{"compound": "(10-10)-oriented PdNi surface", "space_group": "P-3m1", "system": "4.6 Å slab", "method": "GGA-PBEsol", "average DOS within approximately ±0.2 eV of the Fermi level [states/eV per atom]": 1.905, "spin polarisation in the vicinity of the Fermi level [%]": -69.73, "max. atomic spin moment ms [Bohr magnetons]": 0.820}